DFT results

## Nb7Sn (#139)
DFT (PBEsol) results
density: 8.880 g/cm³
mean distance to the nearest neighbour: 2.820 Å
lattice constant a: 4.649 Å
lattice constant c: 13.31 Å
mean distance from the Nb site to its first shell of neighbours: 2.983 Å

## Cu3Sn2Sb (#123)
DFT (PBEsol) results
formation energy: 0.21 eV per atom